crystal, space group, system, experimental value, method, remark, result
glaserite-type K3NaSe2O8, P-3m1, "+3% uniaxial strain along [1-100], other dimensions held", -, PBEsol, doubtful, hole mass (harmonic mean over directions) 5.021 m_e
ordered PbS₀.₆Te₀.₄, "I4̄m2, #119", -, -, PBE, doubtful, hole mass (harmonic mean over directions) 0.570 m_e
GeSi11, Pmm2, -, -, GLLB-SC, -, hole mass (harmonic mean over directions) 0.226 m_e
AlBNAs, "P6̄m2, #187", -, -, SCAN, doubtful, hole mass (harmonic mean over directions) 0.243 m_e
ScCu₂GaO₄, "P3̄m1, #164", "biaxial ε∥ = -3%, (0001) plane", -, r²SCAN, doubtful, hole mass (harmonic mean over directions) 0.954 m_e
CdS, "P6₃mc, #186", cell parameters taken from CdSe, unstrained CdS (P63mc): hole mass = 0.8 m_e (density-of-states), r²SCAN, -, hole mass (harmonic mean over directions) 0.396 m_e
NaBaTiBiO₆, "F4̄3m, #216", -, -, PBEsol, doubtful, hole mass (harmonic mean over directions) 1.297 m_e
SnGe₄STe₄, "R3m, #160", -, -, PBE, doubtful, hole mass (harmonic mean over directions) 0.176 m_e
Ta3VO10, Pm, -, -, PBE+U, -, hole mass (harmonic mean over directions) 2.796 m_e
sillimanite (Al2SiO5), Pnma, +3% biaxial strain in the (100) plane, -, PBEsol, doubtful, hole mass (harmonic mean over directions) 2.362 m_e; energy relative to the unstrained cell 16.90 meV/atom
CdZnSi₂O₆, "R3, #146", "biaxial ε∥ = +1.5%, (0001) plane", -, GLLB-SC, doubtful, hole mass (harmonic mean over directions) 2.358 m_e
WSe₂, -, two-dimensional crystal, -, PBEsol, -, hole mass (harmonic mean over directions) 0.433 m_e
Cd4SSeTe2, Pm, -, -, PBE+D3, doubtful, hole mass (harmonic mean over directions) 0.130 m_e
SrPbZr₂O₆, "P4/mmm, #123", -, -, r2SCAN+rVV10, doubtful, hole mass (harmonic mean over directions) 1.491 m_e
K₄ZnAsP, "R3m, #160", "ε_[112̄0] = -1.5%, uniaxial", -, PBEsol, doubtful, hole mass (harmonic mean over directions) 2.229 m_e
Ga₂BP₃, "Imm2, #44", at p = 10 GPa, -, PBEsol, -, hole mass (harmonic mean over directions) 0.252 m_e
Li2NbBiO6, R3, -, -, PW91, -, hole mass (harmonic mean over directions) 2.280 m_e
YScInN₃, "P3m1, #156", shear strain of +2.4% between the [112̄0] and [0001] directions, -, AM05, doubtful, hole mass (harmonic mean over directions) 0.512 m_e
ordered Na₂S₀.₅Se₀.₅, "P4/mmm, #123", "biaxial ε∥ = -2%, (001) plane", -, r2SCAN+D3(BJ), doubtful, hole mass (harmonic mean over directions) 1.656 m_e
tetragonal perovskite SrSnO₃, -, "biaxial ε∥ = +3%, (100) plane", -, r²SCAN, doubtful, hole mass (harmonic mean over directions) 1.590 m_e
TaNbO₅, "Pm, #6", -, -, vdW-DF-cx, doubtful, hole mass (harmonic mean over directions) 2.141 m_e
YNbO₄, "P4̄m2, #115", -, -, PBEsol, -, hole mass (harmonic mean over directions) 1.493 m_e
Bi₃V₃N₈, "Pm, #6", -, -, PBE, -, hole mass (harmonic mean over directions) 0.927 m_e; shear modulus (Hill average) 22.41 GPa; Young's modulus (Hill average) 57.45 GPa; Poisson's ratio (Hill average) 0.282; longitudinal speed of sound in a polycrystal 3.422 km/s
SnSi₂O₆, "C2, #5", -, -, r²SCAN, doubtful, hole mass (harmonic mean over directions) 2.954 m_e
MgLaLuO₄, "I4mm, #107", at p = 3 GPa, -, r²SCAN, -, hole mass (harmonic mean over directions) 2.145 m_e
ordered Ge₁.₅Si₁.₅N₄, "Pm, #6", "under uniaxial strain of -3% in the [001] direction, other dimensions fixed", -, PBE, -, hole mass (harmonic mean over directions) 1.215 m_e
Sn₃S₂Se₄, "P3̄m1, #164", -, -, r2SCAN+D3(BJ), -, hole mass (harmonic mean over directions) 0.533 m_e
ordered Sn₀.₅Ge₀.₅O, "Cm, #8", -, -, rev-vdW-DF2, -, hole mass (harmonic mean over directions) 1.093 m_e
Sb₂Se₃, "Pnma, #62", -, -, PBE+D3(BJ), -, hole mass (harmonic mean over directions) 0.415 m_e
PbGeO2, Cm, -, -, r²SCAN, -, hole mass (harmonic mean over directions) 2.173 m_e
W₂Mo₂S₇Se, "P3m1, #156", "biaxial ε∥ = +1%, (0001) plane", -, LDA, -, hole mass (harmonic mean over directions) 0.796 m_e
Ti3Si5C8, P-4, on the lattice of Zr3Si5C8, -, rSCAN, doubtful, hole mass (harmonic mean over directions) 2.136 m_e